Calculated properties

HSE06 on r2SCAN geometries run on a-InGaZnO4 (cooling rate 270 K/ps), Ga atom (bonded to 4 O; to 5 O without the defect; 2.81 Å from the defect) at interstitial H (charge -1; as a hydroxyl; nearest metals Ga at 2.5 Å, Ga at 2.6 Å, Zn at 2.6 Å, In at 2.7 Å and Ga at 2.8 Å) (remark: such values missed their lab check; a learned potential made the glass; it may ionize in a larger cell; metals trap two of the electrons, and in HSE06 such forms are almost never as stable as charge +1; includes a lasting rearrangement of the glass) finished: ⁷¹Ga quadrupole coupling C_Q (eQV_zz/h) = -16.2 MHz
r2SCAN run on amorphous ternary oxide containing indium and gallium in a mole ratio of 1 to 2, Ga atom (bonded to 4 O at 1.82 to 1.89 Å), defect-free, quenched sample 1 (remark: such values missed their lab check; a learned potential made the glass; the sign means little, as η is near 1) finished: ⁷¹Ga quadrupole coupling C_Q (eQV_zz/h) = -17.1 MHz, electric field gradient asymmetry parameter = 0.97
r2SCAN run on amorphous Ga2O3, Ga atom (bonded to 4 O; 2.60 Å from the defect) at an O vacancy (charge +2; the missing O was bonded to 3 Ga; nearest metals Ga at 2.4 Å, Ga at 2.5 Å, Ga at 2.6 Å, Ga at 3.5 Å and Ga at 3.5 Å) (remark: such values missed their lab check; a learned potential made the glass; includes a lasting rearrangement of the glass) finished: ⁷¹Ga quadrupole coupling C_Q (eQV_zz/h) = 14.8 MHz, electric field gradient asymmetry parameter = 0.30
r2SCAN run on amorphous In-Ga oxide (In:Ga = 1:1), Ga atom (bonded to 5 O at 1.85 to 2.14 Å), defect-free, quenched sample 4 (remark: such values missed their lab check; a learned potential made the glass) finished: ⁷¹Ga quadrupole coupling C_Q (eQV_zz/h) = -14.7 MHz, electric field gradient asymmetry parameter = 0.51
r2SCAN run on amorphous 1:1:2 indium-gallium-zinc oxide, Ga atom (bonded to 5 O; 3.99 Å from the defect) at interstitial H (charge -1; as a hydroxyl; nearest metals Zn at 2.3 Å, Zn at 2.5 Å, Zn at 2.6 Å, In at 2.9 Å and Zn at 2.9 Å) (remark: such values missed their lab check; a learned potential made the glass; it may ionize in a larger cell; metals trap two of the electrons, and in HSE06 such forms are almost never as stable as charge +1; includes a lasting rearrangement of the glass) finished: ⁷¹Ga quadrupole coupling C_Q (eQV_zz/h) = -22.3 MHz, electric field gradient asymmetry parameter = 0.63
HSE06 on r2SCAN geometries run on amorphous 2:3:1 indium-gallium-zinc oxide, Ga atom (bonded to 4 O; 2.92 Å from the defect) at an O vacancy (charge 0; the missing O was bonded to 2 In and 1 Ga; nearest metals In at 2.2 Å, In at 2.3 Å, Ga at 2.9 Å, In at 3.0 Å and Zn at 3.4 Å) (remark: such values missed their lab check; a learned potential made the glass; it may ionize in a larger cell) finished: ⁷¹Ga quadrupole coupling C_Q (eQV_zz/h) = -22.3 MHz
LAK on r2SCAN geometries run on amorphous 1:3:2 indium-gallium-zinc oxide, Ga atom (bonded to 4 O; 2.82 Å from the defect) at interstitial H (charge -1; as a hydroxyl; nearest metals Zn at 2.5 Å, In at 2.7 Å, Ga at 2.8 Å, In at 2.8 Å and In at 3.0 Å) (remark: such values missed their lab check; a learned potential made the glass; metals trap two of the electrons, and in HSE06 such forms are almost never as stable as charge +1; includes a lasting rearrangement of the glass; the sign means little, as η is near 1) finished: ⁷¹Ga quadrupole coupling C_Q (eQV_zz/h) = -13.6 MHz
HSE06 on r2SCAN geometries run on amorphous 1:2:1 indium-gallium-zinc oxide, Ga atom (bonded to 4 O; 3.34 Å from the defect) at interstitial H (charge -1; as a hydroxyl; nearest metals Ga at 2.4 Å, In at 2.5 Å, Ga at 3.0 Å, In at 3.3 Å and Ga at 3.3 Å) (remark: such values missed their lab check; a learned potential made the glass; metals trap two of the electrons, and in HSE06 such forms are almost never as stable as charge +1; includes a lasting rearrangement of the glass) finished: ⁷¹Ga quadrupole coupling C_Q (eQV_zz/h) = 14.9 MHz
r2SCAN with semicore states run on amorphous Ga-Zn oxide (Ga:Zn = 5:1), Ga atom (bonded to 5 O at 1.84 to 2.30 Å), defect-free, quenched sample 2 (remark: such values missed their lab check; a learned potential made the glass; the sign means little, as η is near 1) finished: ⁷¹Ga quadrupole coupling C_Q (eQV_zz/h) = -21.0 MHz
HSE06 on r2SCAN geometries run on amorphous 1:3:6 indium-gallium-zinc oxide, Ga atom (bonded to 5 O; to 4 O without the defect; 3.20 Å from the defect) at an O vacancy (charge 0; the missing O was bonded to 1 Ga and 3 Zn; nearest metals Zn at 1.5 Å, Zn at 1.6 Å, Zn at 1.9 Å, Ga at 2.6 Å and Zn at 3.1 Å) (remark: such values missed their lab check; a learned potential made the glass; includes a lasting rearrangement of the glass) finished: ⁷¹Ga quadrupole coupling C_Q (eQV_zz/h) = -12.4 MHz
LAK on r2SCAN geometries run on amorphous ternary oxide containing indium and gallium in a mole ratio of 2 to 1, Ga atom (bonded to 5 O; 2.41 Å from the defect) at interstitial H (charge -1; as a hydroxyl; nearest metals Ga at 2.4 Å, In at 2.5 Å, Ga at 2.6 Å, In at 2.6 Å and In at 2.7 Å) (remark: such values missed their lab check; a learned potential made the glass; metals trap two of the electrons, and in HSE06 such forms are almost never as stable as charge +1) finished: ⁷¹Ga quadrupole coupling C_Q (eQV_zz/h) = 28.2 MHz
HSE06 on r2SCAN geometries run on amorphous 1:4:1 indium-gallium-zinc oxide, Ga atom (neighbours O at 1.82, 1.86 and 1.94 Å; H at 1.56 Å; nearest metal Ga at 3.02 Å; 1.56 Å from the defect) at an O vacancy holding one H (charge +1; as H on metal; the missing O was bonded to 3 Ga; nearest metals Ga at 1.8 Å, Ga at 2.3 Å, Ga at 2.8 Å, Ga at 3.0 Å and Ga at 3.1 Å) (remark: such values missed their lab check; a learned potential made the glass; the sign means little, as η is near 1) finished: ⁷¹Ga quadrupole coupling C_Q (eQV_zz/h) = -26.2 MHz, electric field gradient asymmetry parameter = 0.93